Computed values

the reaction SiH3N(CH3)2* → SiH2N(CH3)2* + H* on Si-terminated Mo5Si3(110) was studied in r²SCAN+rVV10//rev-vdW-DF2 (remark: not checked against measurements), where its reaction energy (each species adsorbed separately) equals -0.70 eV.

Within B2GP-PLYP-D3(BJ)//ωB97X-D3(BJ), the gas-phase ion-pair process e⁻ + C2H5F → CH2F⁺ + CH3⁻ + e⁻ (parent molecule: fluoroethane) (remark: not checked against measurements) is found to have a thermochemical threshold energy at 0 K of 12.89 eV.